Calculated properties

With RPBE//r2SCAN+rVV10, we obtain for the etch step (*Si)SiCl3 + Cl(g) → *Si• + SiCl4(g) (Cl• breaking the last Si-Si back bond; once the site has reacted with 2 Cl2; Ge in place of one of the site's Si neighbours) on Si(100)-(2×1) slab fully Cl-capped at the dimers, one Cl per dimer atom (periodic surface cell, 1.18 nm² in area) (remark: not checked against measurements; includes the strain of a crowded layer; without the halogen atom's spin-orbit coupling) an adsorption energy before reaction (negative if bound) of -0.14 eV, an energy of reaction between the separated reactants and the separated products of -5.92 eV and a ΔE from separated reactants to adsorbed products, prior to desorption of -5.74 eV.

Calculations on the reaction Mo(C6H6)* + O* → Mo(cyclo[CCHCHCHCHCH])* + OH* on Mo(110) with r2SCAN+rVV10//rev-vdW-DF2 (remark: the same calculation in rev-vdW-DF2 missed its lab check) yield an activation barrier with respect to the separately adsorbed reactants of 1.55 eV.

With r2SCAN-D4//PBE0-D3(BJ), we obtain for gaseous Fe(hfac)3 (hfac: hexafluoroacetylacetonato) (remark: a ground state's spin is unsure) an energy of the doublet relative to the sextet of 10.6 kJ/mol and an energy of the quartet relative to the sextet of 52.3 kJ/mol.

With PBEsol, we obtain for tetragonal (P42/nmc) HfO2 (clamped to the polar phase's (111) plane at -3% biaxial strain, in its own lowest orientation) (remark: the same calculation in r2SCAN+rVV10 missed its lab check; the tetragonal cell is distorted, and is tetragonal only on average) a tr(ε^S)/3 (static, relative) of 21.0, an out-of-plane static permittivity at fixed strain, fourfold axis about 55° from the film normal of 11.9, a lowest principal low-frequency permittivity at constant strain, electronic plus ionic of 11.8, an intermediate principal clamped static permittivity ε^S of 16.7 and a largest principal static relative permittivity ε^S of 34.5.